Simulation summary

Crystal  System  Functional  Remark  Site-averaged Mg polar displacement δ_a [Å]  Average polar shift of Mg in the b direction [Å]  Average polar shift of Mg in the c direction [Å]  Polarization estimated from nominal ionic charges [μC/cm2]
MgO in the rock-salt structure with Cd occupying 8 of the 16 Mg sites in the cell  one special quasirandom structure, stress-free, space group P1, pseudo-cubic axes ordered a ≤ b ≤ c  DFT (LDA)  not checked against measurements; includes local shifts around the defects  0.002  0.002  0.003  0.1